Calculations on the CH3CH2C(C)(O)CHCC* fragmentation step giving CH3CH2C(C)O* + CHCC* on an Ru(10-15) slab with harmonic transition-state theory on RPBE//rev-vdW-DF2 yield a log10 of the rate constant of the forward reaction in s⁻¹ at 200 °C of 4.8, a log10 of the rate constant of the forward reaction in s⁻¹ at 300 °C of 6.4, a log10 of the rate constant of the forward reaction in s⁻¹ at 400 °C of 7.5 and a log₁₀(k_−1/s⁻¹), reverse step, per site with θ = 1 for each reacting adsorbate, T = 300 °C of 0.2.

Calculations on a C atom (bonded to 2 H, C and S) of intact adsorbed BuSH on adsorbate-free Rh (111) facet (adsorbed at a surface density of 1.01 × 10¹⁴ per cm²) with r2SCAN ΔSCF on r2SCAN+rVV10 geometries (remark: not checked against measurements; at best metastable, as a reacted form is lower) yield a core-level C 1s binding-energy shift (relative to C bonded to 2 H, C and S in gaseous BuSH, after adding the adsorbate-free surface's work function) of -1.13 eV, an initial-state part of the C 1s shift (relative to C bonded to 2 H, C and S in gaseous BuSH, after adding the adsorbate-free surface's work function) of 1.60 eV and a final-state (screening) part of the C 1s shift (relative to C bonded to 2 H, C and S in gaseous BuSH, after adding the adsorbate-free surface's work function) of -2.73 eV.

With DD-r2SCAN, we obtain for Sc at the Si position (Sc_Si) in β-Si3N4 (global-minimum configuration found for each charge state) (remark: not checked against measurements) a (0/-1) CTL above the VBM of 1.14 eV, a pressure derivative of the (0/-1) level position above the valence-band maximum of -1 meV/GPa and a linear pressure coefficient of E_CBM − ε(0/-1) of 15 meV/GPa.

Calculations on adsorbed CH3Cl on W(110) with rev-vdW-DF2 yield a shortest adsorbate-to-substrate Cl–W bond distance of 2.57 angstrom, an intra-adsorbate C–H bond length of 1.09 angstrom and an intra-adsorbate C–Cl bond length of 1.83 angstrom.

With scalar-relativistic r2SCAN, we obtain for an isolated system of one neutral titanium atom and one neutral yttrium atom (lowest of the calculated electronic states) an energy of the second-lowest electron configuration found relative to the lowest at r = 1.4 Å of 0.17 eV, an energy of the second-lowest electron configuration found relative to the lowest at r = 1.5 Å of 0.04 eV, an energy of the second-lowest electron configuration found relative to the lowest at r = 1.6 Å of 0.23 eV, an energy of the second-lowest electron configuration found relative to the lowest at r = 1.8 Å of 0.16 eV and an energy of the second-lowest electron configuration found relative to the lowest at r = 2.2 Å of 0.05 eV.

With ωB97M-V//ωB97X-D3(BJ), we obtain for the gas-phase ion-pair formation e⁻ + GeCl4(NMe3) → GeCl4⁻ + NMe3⁺ + e⁻ (remark: not checked against measurements) a thermochemical threshold at 0 K of 6.05 eV.

Calculations on the band of the Ge-H stretch of GeH bonded to three Si (one mode per cell) at the reacting site before the step Cl* + H* → HCl(g) (at neighbouring atoms of two dimers in one row (Si-Cl and Ge-H)) on otherwise unpassivated Si(001)-2×1 surface (cell covering 2.4 square nanometres) with DFT (PBEsol) yield an average length of the stretching bonds of 1.541 angstrom.

Calculations on the gas-phase ion-pair formation e⁻ + SiMe2(NHMe) → SiMe(NHMe)⁺ + CH3⁻ + e⁻ with ωB97M-V//ωB97X-D3(BJ) (remark: not checked against measurements) yield a thermochemical threshold at 0 K of 9.63 eV.